First-principles data

LDA run on Al2CuNiCo (No. 156), neutral cobalt self-interstitial (Co_i), 30-atom simulation cell, with respect to the elemental phases (remark: doubtful: it includes the strain energy of another functional's geometry) finished: energy of formation = -1.4 eV
MACE-MPA-0 (machine-learned potential) run on Zn5CdMgO7 (No. 160), neutral cadmium antisite on the zinc site (Cd_Zn) (site 3 of 5), 42-atom simulation cell, with respect to the elemental phases finished: energy of formation = 1.0 eV
PET-OMat-S (machine-learned potential) run on Pt5Pd3Si2Ge6 (No. 6), neutral platinum vacancy (V_Pt) (next to 4 Ge, 2 Pd, 2 Pt and 2 Si), 32-atom simulation cell, with respect to the elemental phases finished: energy of formation = 1.4 eV
r²SCAN+SOC run on LaIrSbO (P4/nmm), neutral Sb-on-Ir antisite, 32-atom cell, from the pure elements finished: energy of formation = 2.2 eV
r²SCAN run on Y2ZnAl3 (Fmmm), neutral Zn vacancy, 36-atom cell, from the pure elements (remark: doubtful) finished: energy of formation = 1.8 eV
MACE-MPA-0 (machine-learned potential) run on Pt4TiS3Se7 (No. 156), neutral selenium antisite on the platinum site (Se_Pt) (site 1 of 4), 45-atom simulation cell, with respect to the elemental phases (remark: doubtful: it includes the strain energy of another functional's geometry) finished: energy of formation = 1.9 eV
MACE-MPA-0 (machine-learned potential) run on FeTi3S6 (No. 163), neutral iron vacancy (V_Fe), 40-atom simulation cell, with respect to the elemental phases finished: energy of formation = 0.7 eV
GGA-PBEsol run on ordered InP0.5As0.5 (No. 156), neutral indium antisite on the arsenic site (In_As), 36-atom simulation cell, with respect to the elemental phases finished: energy of formation = 0.1 eV